Task: estimate the HSE06 result for ZnInON (No. 29).
Answer: minimum vertical separation between the two lowest conduction bands near the CBM (HSE06, up to 5 eV) 3.39 eV and HSE06-calculated limited DOS effective mass of electrons 0.15 m_0

Q: What does HSE06 give for In2ICl (I-4m2) (carriers: electrons)?
A: The minimum vertical separation between the two lowest conduction bands near the CBM (HSE06, up to 5 eV) is 0.95 eV.

Q: What does HSE06 give for ZnSi2As2 (No. 141)?
A: The minimum vertical separation between the two lowest conduction bands near the CBM (HSE06, up to 5 eV) is 0.21 eV and the HSE06-calculated limited DOS effective mass of electrons is 0.12 m_0.

Task: estimate the HSE06 result for SiC (Pbca) (carriers: both).
Answer: minimum vertical separation between the two lowest conduction bands near the CBM (HSE06, up to 5 eV) 0.16 eV, mh* in the lightest direction (HSE06) 0.48 m_0, mh* in the heaviest direction (HSE06) 1.40 m_0, assured DOS mass md* for holes from HSE06 0.91 m_0, valence-band Nv*K* at the HSE06 level 1.1 and assured valence-band Fermi surface complexity factor Nv*K* from HSE06 1.1

Task: estimate the HSE06 result for Li4YMgP3 (No. 160).
Answer: minimum vertical separation between the two lowest conduction bands near the CBM (HSE06, up to 5 eV) 0.95 eV and HSE06-calculated limited DOS effective mass of electrons 1.28 m_0

Task: estimate the HSE06 result for ScSbSe3 (No. 160).
Answer: minimum vertical separation between the two lowest conduction bands near the CBM (HSE06, up to 5 eV) 0.50 eV and HSE06-calculated limited DOS effective mass of electrons 0.68 m_0

Q: What does HSE06 give for Ag3Sn2Ge3P6 (No. 217) (carriers: electrons)?
A: The minimum vertical separation between the two lowest conduction bands near the CBM (HSE06, up to 5 eV) is 0.18 eV.

Q: What does HSE06 give for CsAgTe (C2/m) (carriers: both)?
A: The minimum vertical separation between the two lowest conduction bands near the CBM (HSE06, up to 5 eV) is 0.42 eV, the mh* in the lightest direction (HSE06) is 0.19 m_0, the mh* in the heaviest direction (HSE06) is 9.29 m_0, the assured DOS mass md* for holes from HSE06 is 2.02 m_0, the valence-band Nv*K* at the HSE06 level is 7.8 and the assured valence-band Fermi surface complexity factor Nv*K* from HSE06 is 7.8.

Q: What does HSE06 give for Mg4Se3S (No. 160)?
A: The minimum vertical separation between the two lowest conduction bands near the CBM (HSE06, up to 5 eV) is 0.69 eV and the HSE06-calculated limited DOS effective mass of electrons is 1.55 m_0.

Task: estimate the HSE06 result for NaBaP (No. 189).
Answer: minimum vertical separation between the two lowest conduction bands near the CBM (HSE06, up to 5 eV) 0.40 eV and HSE06-calculated limited DOS effective mass of electrons 0.38 m_0

Q: What does HSE06 give for Al3BC (No. 194)?
A: The minimum vertical separation between the two lowest conduction bands near the CBM (HSE06, up to 5 eV) is 0.30 eV.

Task: estimate the HSE06 result for Ba2Ge2Te5 (No. 33).
Answer: minimum vertical separation between the two lowest conduction bands near the CBM (HSE06, up to 5 eV) 0.01 eV

Q: What does HSE06 give for PtS (P42/mmc)?
A: The minimum vertical separation between the two lowest conduction bands near the CBM (HSE06, up to 5 eV) is 1.56 eV and the HSE06-calculated limited DOS effective mass of electrons is 0.96 m_0.

Q: What does HSE06 give for InGePS (No. 186)?
A: The minimum vertical separation between the two lowest conduction bands near the CBM (HSE06, up to 5 eV) is 0.00 eV and the HSE06-calculated limited DOS effective mass of electrons is 0.73 m_0.

Task: estimate the HSE06 result for In3AsS3 (No. 8).
Answer: minimum vertical separation between the two lowest conduction bands near the CBM (HSE06, up to 5 eV) 1.05 eV and HSE06-calculated limited DOS effective mass of electrons 0.16 m_0

Q: What does HSE06 give for BeGaAsTe (No. 31)?
A: The minimum vertical separation between the two lowest conduction bands near the CBM (HSE06, up to 5 eV) is 0.03 eV.

Task: estimate the HSE06 result for Mg2CdAs2 (Fdd2) (carriers: both).
Answer: minimum vertical separation between the two lowest conduction bands near the CBM (HSE06, up to 5 eV) 0.11 eV, mh* in the lightest direction (HSE06) 0.37 m_0, mh* in the heaviest direction (HSE06) 0.76 m_0, assured DOS mass md* for holes from HSE06 0.58 m_0, valence-band Nv*K* at the HSE06 level 1.1 and assured valence-band Fermi surface complexity factor Nv*K* from HSE06 1.1

Q: What does HSE06 give for AlGeSe (R-3m)?
A: The minimum vertical separation between the two lowest conduction bands near the CBM (HSE06, up to 5 eV) is 0.21 eV and the HSE06 mean in-plane electron mass m*∥ is 0.47 m_0.

Q: What does HSE06 give for In2Se3 (No. 8) (carriers: both)?
A: The minimum vertical separation between the two lowest conduction bands near the CBM (HSE06, up to 5 eV) is 0.08 eV, the mh* in the lightest direction (HSE06) is 0.34 m_0, the mh* in the heaviest direction (HSE06) is 4.04 m_0, the assured DOS mass md* for holes from HSE06 is 2.21 m_0, the valence-band Nv*K* at the HSE06 level is 5.3 and the assured valence-band Fermi surface complexity factor Nv*K* from HSE06 is 4.9.

Task: estimate the HSE06 result for GaAl2Si2As3 (P63mc).
Answer: minimum vertical separation between the two lowest conduction bands near the CBM (HSE06, up to 5 eV) 0.00 eV and HSE06-calculated limited DOS effective mass of electrons 1.59 m_0

Q: What does HSE06 give for Th3P4-type Zr3N4?
A: The minimum vertical separation between the two lowest conduction bands near the CBM (HSE06, up to 5 eV) is 0.00 eV and the HSE06-calculated limited DOS effective mass of electrons is 0.64 m_0.

Task: estimate the HSE06 result for Bi2Te3 (No. 166).
Answer: minimum vertical separation between the two lowest conduction bands near the CBM (HSE06, up to 5 eV) 0.47 eV

Q: What does HSE06 give for InSbS3 (Pnma) (carriers: electrons)?
A: The minimum vertical separation between the two lowest conduction bands near the CBM (HSE06, up to 5 eV) is 0.25 eV and the HSE06-calculated limited DOS effective mass of electrons is 0.96 m_0.

Task: estimate the HSE06 result for MgCdZn2Te4 (No. 8) (carriers: both).
Answer: minimum vertical separation between the two lowest conduction bands near the CBM (HSE06, up to 5 eV) 1.02 eV, mh* in the lightest direction (HSE06) 0.37 m_0, mh* in the heaviest direction (HSE06) 1.13 m_0, assured DOS mass md* for holes from HSE06 0.53 m_0, valence-band Nv*K* at the HSE06 level 1.0 and assured valence-band Fermi surface complexity factor Nv*K* from HSE06 1.0

Q: What does HSE06 give for CuHg2AlS4 (No. 82)?
A: The minimum vertical separation between the two lowest conduction bands near the CBM (HSE06, up to 5 eV) is 1.81 eV.

Q: What does HSE06 give for HgGeS (No. 31) (carriers: electrons)?
A: The minimum vertical separation between the two lowest conduction bands near the CBM (HSE06, up to 5 eV) is 1.57 eV.

Task: estimate the HSE06 result for NaLu6Sn2N9 (No. 162) (carriers: electrons).
Answer: minimum vertical separation between the two lowest conduction bands near the CBM (HSE06, up to 5 eV) 1.27 eV and HSE06-calculated limited DOS effective mass of electrons 0.96 m_0

Q: What does HSE06 give for PtGeS (No. 29) (carriers: electrons)?
A: The minimum vertical separation between the two lowest conduction bands near the CBM (HSE06, up to 5 eV) is 0.23 eV.